{"compound": "ZnAlAsS", "space_group": "R3m", "method": "r2SCAN+rVV10", "crystal density [g cm⁻³]": 3.93, "energy relative to the most stable decomposition products [meV per atom]": 4, "energy of cohesion [eV atom⁻¹]": 3.68}
{"compound": "Bi2WO6", "space_group": "Aea2", "method": "HSEsol", "calculated band gap [eV]": 3.21}
{"compound": "tetrarooseveltite (bismuth(III) arsenate)", "method": "HSE06 hybrid DFT", "formation energy per atom [eV atom⁻¹]": -1.29, "measured": "BiAsO4 (phase not stated): formation enthalpy -795.21 kJ/mol (298.15 K)"}
{"compound": "MgSnN2", "space_group": "Pna21", "method": "r2SCAN meta-GGA", "rigidity modulus [GPa]": 67, "E-modulus [GPa]": 171}
{"compound": "MgCdGa4S8", "space_group": "P-4", "system": "(100) surface", "method": "r2SCAN meta-GGA", "surface energy γ [J/m²]": 0.76}
{"compound": "Cs₂Te₃", "space_group": "Cmc2₁", "method": "an optimally tuned hybrid (PBE-based)", "tuned short-range Hartree–Fock exchange fraction [%]": 34.1, "WF spread Ω for the orbital used to tune the hybrid [Å²]": 6.85}
{"compound": "ordered Mg₀.₈Zn₀.₂Se", "space_group": "R3m", "method": "strained cells' levels (r2SCAN, without spin-orbit coupling)", "deformation potential E_def of the valence band [eV]": 2.3}
{"compound": "CdMnGa4S8", "space_group": "P-4", "method": "Boltzmann equation in r2SCAN+rVV10", "remark": "without scattering by spins", "r2SCAN Boltzmann-transport lattice thermal conductivity anisotropy (highest/lowest direction) at room temperature": 1.09, "minimum principal component of κ_ph(300 K) from the BTE at the r²SCAN level [W/(m·K)]": 6.86, "average lattice thermal conductivity at room temperature (r2SCAN+rVV10) [W/(m·K)]": 7.06}
{"compound": "wolframite-type scandium tantalate", "space_group": "P2/c", "method": "Boltzmann equation in r2SCAN", "off-diagonal share of the lattice thermal conductivity at room temperature from r2SCAN Boltzmann transport [%]": 4.09, "r2SCAN Boltzmann-transport lattice thermal conductivity anisotropy (highest/lowest direction) at room temperature": 1.76, "minimum principal component of κ_ph(300 K) from the BTE at the r²SCAN level [W/(m·K)]": 6.74, "average relative linewidth ⟨Γ/ω⟩ at room temperature from the r2SCAN phonon Boltzmann equation [%]": 1.58, "orientation-averaged phonon thermal conductivity at room temperature from r²SCAN Boltzmann transport calculations [W/(m·K)]": 9.45}
{"compound": "zircon-type thulium vanadate", "method": "r2SCAN meta-GGA", "high-frequency dielectric constant ε_∞ (r2SCAN)": 4.02}
{"compound": "V₇Pd", "space_group": "Im3̄m", "system": "spin-orbit: if heavy", "method": "r2SCAN meta-GGA", "ρ_ph(300 K) along the best-conducting direction (r2SCAN, SOC-corrected where applicable) [μΩ-cm]": 30.83, "ratio of worst-direction to best-direction resistivity in r2SCAN, after any SOC correction": 1.00, "ρ_ph(77 K) from Ziman's formula (r2SCAN, with any SOC correction) [μΩ-cm]": 4.04, "relative increase in electron-phonon resistivity with temperature at room temperature in r²SCAN (spin-orbit correction included, if any) [% per K]": 0.375, "Drude momentum relaxation time of electrons at room temperature in r2SCAN, with any spin-orbit coupling correction included [fs]": 7.9, "plasma frequency (r2SCAN, with any SOC correction) [eV]": 4.49}
{"compound": "Er₃TlS", "space_group": "Pnma", "method": "r2SCAN meta-GGA", "V/N [A^3/atom]": 25.4}
{"compound": "lead magnesium tungstate", "space_group": "Fm3̄m", "system": "(210) face", "method": "r2SCAN meta-GGA", "surface energy γ [J/m²]": 0.79}
{"compound": "Tb5Ni2Sb", "space_group": "I4/mcm", "system": "(001) surface, no spin", "method": "r2SCAN+rVV10", "surface energy γ [J/m²]": 1.05}
{"compound": "ScIn₃S₆", "space_group": "R3", "method": "r2SCAN meta-GGA", "clamped-ion dielectric permittivity ε(∞)": 7.75, "lowest optical phonon frequency [cm-1]": 72, "highest zone-centre vibrational frequency including the LO shift [cm-1]": 360, "largest principal refractive index": 2.79, "average Born effective charge of In [e]": 3.88}
{"compound": "Mg2Pt", "space_group": "I4/mcm", "method": "r2SCAN meta-GGA", "crystal density [g cm⁻³]": 7.20, "energy relative to the most stable decomposition products [meV per atom]": -8, "energy of cohesion [eV atom⁻¹]": 3.77, "DOS(E_F) [per eV per atom]": 0.23}
{"compound": "CoGa2O4", "space_group": "Fd-3m", "system": "temperature: 300, mass of: Ga, mass: 52.0", "method": "Boltzmann equation in r2SCAN+U, with Ga's mass set to 52", "remark": "without scattering by spins", "r2SCAN+U Boltzmann-transport lattice thermal conductivity κ_lat at room temperature, averaged over x, y and z, with the mass of one element artificially changed [W/(m·K)]": 24.74, "κ_L along the highest-κ_L direction with one element's mass modified (BTE, r²SCAN+U, 300 K) [W/(m·K)]": 24.74, "minimum over directions of the lattice thermal conductivity κ_l at room temperature from r2SCAN+U Boltzmann transport with mass substitution on one element [W/(m·K)]": 24.74, "κ_L,max/κ_L,min at room temperature with the mass of one element modified (r²SCAN+U, BTE)": 1.00, "average isotopically pure lattice thermal conductivity at room temperature (BTE, r2SCAN+U, atomic mass of one element modified) [W/(m·K)]": 24.85, "κ_lat(300 K) along the a axis from the BTE with r2SCAN+U force constants and mass substitution on one element [W/(m·K)]": 24.74}
{"compound": "FeCo₇", "space_group": "Fm3̄m", "system": "elements: metals", "method": "r2SCAN meta-GGA", "formation energy of the most stable exchange antisite pair [eV]": 0.05}
{"compound": "K₄Hf₅O₁₂", "space_group": "P3̄m1", "system": "(101̄1) face", "method": "r2SCAN meta-GGA", "surface energy γ [J/m²]": 1.00}
{"compound": "AgPtSbS₃", "space_group": "P2₁2₁2₁", "method": "DD-r2SCANH with spin-orbit coupling", "DD-r²SCANH E_g(min. direct) − E_g(fundamental) [eV]": 0.01}
{"compound": "LiSi2N3", "space_group": "Cmc21", "method": "r2SCAN meta-GGA", "rigidity modulus [GPa]": 132, "E-modulus [GPa]": 314}
{"compound": "Tl2DyCl5", "space_group": "Pnma", "system": "window: 120 400", "method": "r2SCAN+rVV10", "remark": "with a line 79% as strong at 130 cm⁻¹", "phonon frequency ω of the strongest Raman-active mode with 120 < ω < 400 cm⁻¹ [cm-1]": 243}
{"compound": "Zn₂Sn₃O₈", "space_group": "P4₃32", "method": "r2SCAN, without spin-orbit coupling, averaged at 300 K, over all directions", "avg. m_h* [m_0]": 5.66}
{"compound": "SrAg₄Ge₂", "space_group": "Cmmm", "method": "r2SCAN meta-GGA", "formation energy per atom [eV atom⁻¹]": -0.22}